Simulation summary

- bare (100) face of TiN, reaction CH3S* + H2 → MeSH + H* at a full inhibitor layer of methanethiol (bound by MeSH → CH3S* + ½ H2; 6.2 per nm²), supercell area 1.78 nm², p_gas = 10 Pa: transition-state theory on r²SCAN+rVV10 (remark: this method missed its lab check on layers' densities and losses) log10 of the desorption rate constant of the gaseous product in s⁻¹ at 250 °C 8.7, base-10 logarithm of the reactive sticking coefficient, 250 °C -12.4
- bare Ru(0001), reaction C2F3O2* + H2 → CF3COOH + H* at a full inhibitor layer of CF3COOH (bound by CF3COOH → C2O2F3* + ½ H2; 6.3 per nm²), 1.57 nm² cell, gas at 10 Pa: transition-state theory on r²SCAN+rVV10 (remark: this method missed its lab check on layers' densities and losses) log10 of the desorption rate constant of the gaseous product in s⁻¹ at 250 °C 12.7, base-10 logarithm of the reactive sticking coefficient, 250 °C -5.8
- Ir(111) (clean surface), reaction C4H9S* → C4H8 + SH* at a full inhibitor layer of butanethiol (bound by BuSH → C4H9S* + ½ H2; 5.7 per nm²), in-plane cell area 1.59 nm²: transition-state theory on optB88-vdW//r²SCAN+rVV10 (remark: r2SCAN+rVV10 missed its lab check on layers' densities and losses; with estimated vibrations) log10 of the desorption rate constant of the gaseous product in s⁻¹ at 250 °C 11.7
- amorphous HfO2 with 6.7 OH per nm², reaction O-H* + HfCl4 → O-HfCl3* + HCl at a full inhibitor layer of hexafluoroacetylacetone (enol) (bound by Hhfac + OH* → C5HO2F6* + H2O; 2.5 per nm²), less one molecule per cell,, 1.19 nm² cell, gas at 10 Pa: transition-state theory on r²SCAN+rVV10 (remark: not checked against measurements; one patch of a glass that a learned potential made; the reference layer relaxed to a lower form; with estimated vibrations) log10 of the desorption rate constant of the gaseous product in s⁻¹ at 250 °C 9.3, base-10 logarithm of the reactive sticking coefficient, 250 °C 0.0
- hydroxylated monoclinic ZrO2(-111), with 4.5 bridging OH per nm², reaction [C4H10O3P]H* + Ru(EtCp)2 → [C4H10O3P]Ru(EtCp)* + EtCpH (Ru(EtCp)2 = bis(ethylcyclopentadienyl)ruthenium) at a full inhibitor layer of butylphosphonic acid (bound by BuPO3H2 + OH* → PC4H10O3* + H2O; 4.5 per nm²), less one molecule per cell,, 1.33 nm² cell, gas at 10 Pa: transition-state theory on optB88-vdW//r²SCAN+rVV10 (remark: not checked against measurements; the reference layer relaxed to a lower form; with estimated vibrations) log10 of the desorption rate constant of the gaseous product in s⁻¹ at 250 °C 7.5
- wurtzite CoO(0001) with 5.7 bridging OH per nm² (a model of cobalt's native oxide), carrying the product of RuCp2 → C10H9Ru* + H* (by C-H scission, and then H2O leaves to the gas, taking the surface's OH with it), reaction Ru(C5H5)(C5H4)* + H2 → RuH(C5H4)* + CpH, 1.40 nm² cell, gas at 10 Pa: transition-state theory on r²SCAN+rVV10 (remark: not checked against measurements; the precursor's own reaction is doubtful) log10 of the desorption rate constant of the gaseous product in s⁻¹ at 250 °C 8.6, base-10 logarithm of the reactive sticking coefficient, 250 °C -24.0
- non-crystalline SiO₂ with 4.1 surface OH groups per square nanometer, reaction O-H* + Ru(EtCp)2 → O-Ru(EtCp)* + EtCpH (Ru(EtCp)2 = bis(ethylcyclopentadienyl)ruthenium) at a full inhibitor layer of butanoic acid (bound by nPrCOOH + OH* → C4H7O2* + H2O; 3.4 per nm²), less one molecule per cell,, supercell area 1.45 nm², p_gas = 10 Pa: transition-state theory on optB88-vdW//r²SCAN+rVV10 (remark: not checked against measurements; one patch of a glass that a learned potential made; the separated products may be too high; the slab has a lower form; with estimated vibrations) log10 of the desorption rate constant of the gaseous product in s⁻¹ at 250 °C 8.5
- Cu(100)(c(2×2))-Cl with Cl at θ = 0.5 in hollow sites of fourfold coordination, reaction Mo(CO)6 → Mo(CO)5* + CO* (and then CO leaves to the gas), supercell area 1.01 nm², p_gas = 10 Pa: transition-state theory on optB88-vdW//r²SCAN+rVV10 (remark: not checked against measurements) log10 of the desorption rate constant of the gaseous product in s⁻¹ at 250 °C 12.6
- non-crystalline Si₃N₄ with areal densities of 4.3 F and 4.3 NH per square nanometre, reaction Ru(PhEt)(Et-chd) → Ru(PhEt)* + Et-chd (Ru(PhEt)(Et-chd) = (1-ethyl-1,4-cyclohexadiene)(ethylbenzene)ruthenium), supercell area 1.16 nm², p_gas = 10 Pa: transition-state theory on ωB97M-V//r²SCAN+rVV10 (remark: not checked against measurements; its edge-sharing tetrahedra may be unusually reactive; one patch of a glass that a learned potential made; the slab has a lower form) log10 of the desorption rate constant of the gaseous product in s⁻¹ at 250 °C 12.6
- amorphous MoO3 with 4.1 OH per nm² (a model of molybdenum's native oxide), carrying the product of O-H* + Ru(tmm)(CO)3 → O-Ru(CO)3(tmm·H)*, reaction Ru(CO)3(tmm·H)* + H2 → RuH(CO)3* + tmm·H2, supercell area 1.46 nm², p_gas = 10 Pa: transition-state theory on r²SCAN+rVV10 (remark: not checked against measurements; one patch of a glass that a learned potential made) log10 of the desorption rate constant of the gaseous product in s⁻¹ at 250 °C 10.1, base-10 logarithm of the reactive sticking coefficient, 250 °C -13.7
- non-crystalline TiO₂ with 4.1 surface OH groups per square nanometer, reaction [C4H9O3P]H* + Ru(EtCp)2 → [C4H9O3P]Ru(EtCp)* + EtCpH (Ru(EtCp)2 = bis(ethylcyclopentadienyl)ruthenium) at a full inhibitor layer of butylphosphonic acid (bound by BuPO3H2 + OH* → PC4H10O3* + H2O; 3.4 per nm²), supercell area 1.46 nm², p_gas = 10 Pa: transition-state theory on HSE06-D3(BJ)//r²SCAN+rVV10 (remark: not checked against measurements; one patch of a glass that a learned potential made; with estimated vibrations) log10 of the desorption rate constant of the gaseous product in s⁻¹ at 250 °C 7.8
- Mo(110) (clean surface), reaction [C6H5N]H* + Al(iBu)3 → [C6H5N]Al(iBu)2* + isobutane (Al(iBu)3 = triisobutylaluminium) at a full inhibitor layer of aniline (bound by aniline → C6H6N* + ½ H2; 2.6 per nm²), supercell area 1.54 nm², p_gas = 10 Pa: transition-state theory on r²SCAN+rVV10 (remark: not checked against measurements; with estimated vibrations) log10 of the desorption rate constant of the gaseous product in s⁻¹ at 250 °C 11.0, base-10 logarithm of the reactive sticking coefficient, 250 °C -6.5